Computed values

At the r2SCAN level, Sc₂HfRh₅Si₂ (scandium hafnium rhodium silicide) in P4/mbm shows an unscreened plasma frequency of 4.23 eV, a √⟨v_F²⟩ of 5.48 ×10⁵ m/s, a product of resistivity and mean free path of 16.4 ×10⁻¹⁶ Ω m², a lowest free-carrier plasma energy of 1.57 eV, a largest principal value of ω_p of 6.97 eV and a resistivity scaling figure of merit ρλ for the best axis of 6.50 ×10⁻¹⁶ Ω m². According to r2SCAN, YAu₆Sn intermetallic in C2/m has an unscreened plasma frequency of 4.20 eV, a √⟨v_F²⟩ of 7.41 ×10⁵ m/s, a product of resistivity and mean free path of 22.0 ×10⁻¹⁶ Ω m², a lowest free-carrier plasma energy of 3.69 eV, a largest principal value of ω_p of 4.44 eV and a resistivity scaling figure of merit ρλ for the best axis of 19.8 ×10⁻¹⁶ Ω m². According to r2SCAN, KCu4Sb2 in R-3m has an unscreened plasma frequency of 4.24 eV, a √⟨v_F²⟩ of 7.69 ×10⁵ m/s, a product of resistivity and mean free path of 22.8 ×10⁻¹⁶ Ω m², a lowest free-carrier plasma energy of 0.33 eV, a largest principal value of ω_p of 5.19 eV and a resistivity scaling figure of merit ρλ for the best axis of 15.3 ×10⁻¹⁶ Ω m². At the r2SCAN level, ordered Cu₃Sn₀.₅Si₀.₅ in Pmm2 shows an unscreened plasma frequency of 6.70 eV, a √⟨v_F²⟩ of 9.70 ×10⁵ m/s, a product of resistivity and mean free path of 10.9 ×10⁻¹⁶ Ω m², a lowest free-carrier plasma energy of 6.20 eV, a largest principal value of ω_p of 7.56 eV and a resistivity scaling figure of merit ρλ for the best axis of 8.97 ×10⁻¹⁶ Ω m².